RPBE//rev-vdW-DF2 run on the reaction CH3CH2OH* → CH3CH2O* + H* on Ir(111) precovered with 3.1 acac per nm², 1.61 nm² cell, acac: acetylacetonate (remark: the layer has a lower arrangement that the search missed; the layer rearranges into a lower form than its reference; the search may have missed a lower arrangement of the layer; the clean surface's cell may differ in width) finished: transition-state energy relative to that on the clean surface, both referenced to the gas phase = 1.20 eV
rev-vdW-DF2 run on HCOOH* → COOH* + H* on Cp-precovered Mo(321) (2.4 Cp/nm²), 1.67 nm² of surface per periodic cell (remark: this method missed its lab check on clean surfaces' barriers; the layer has a lower arrangement that the search missed; the barrier may be far too high, as the path may not begin at the reactant's lowest pose; the clean surface's cell may differ in width) finished: transition-state energy relative to that on the clean surface, both referenced to the gas phase = 0.46 eV
optB88-vdW//rev-vdW-DF2 run on Si2Cl6(ads) → SiCl2SiCl3(ads) + Cl(ads) on Si-terminated tetragonal MoSi2(112), CO-precovered at 8.1 nm⁻², 1.24 nm² of surface per periodic cell (remark: the same calculation in rev-vdW-DF2 missed its lab check on clean surfaces' barriers; the layer has a lower arrangement that the search missed; the surface itself rearranges; the layer rearranges into a lower form than its reference; may include a further rebuilding of the surface; only an estimate, as no saddle converged; the clean surface's value is doubtful; it binds differently on the clean surface) finished: transition-state energy relative to that on the clean surface, both referenced to the gas phase = 1.32 eV
r2SCAN+rVV10//rev-vdW-DF2 run on reaction TiCpCl3* + Si* → TiCpCl2* + SiCl* on Si-terminated C54-TiSi2(111) precovered with 8.8 Si per nm², 1.82 nm² of surface per periodic cell (remark: the same calculation in rev-vdW-DF2 missed its lab check on clean surfaces' barriers; the saddle has no imaginary mode on a rigid slab; the surface itself rearranges; the search may have missed a lower arrangement of the layer; the clean surface's cell may differ in width; the clean surface's value is doubtful) finished: transition-state energy relative to that on the clean surface, both referenced to the gas phase = 0.55 eV